Calculated properties

regular Si-O bond near the boundary between an amorphous SiO2 layer and its amorphous InGaZnO4 underlayer (model 2), 2.1 Å into the amorphous SiO2 from interface 1, total charge 0, reaction: Si-O + a free H atom → Si• + H-O by HSE (remark: one path at one site in one model; an end point may not be fully relaxed; the path dips below its end; not checked against measurements) => energy of the final state relative to the neutral site alone and a free H atom 0.46 eV